Calculated properties

At the LDA level, Sb8Se5STe6 [P1] (remark: doubtful: it includes the strain energy of another functional's geometry) shows an E_mix (ref. Sb4S3Te3 and Sb4Se3Te3, both P1) of 0.263 meV per atom.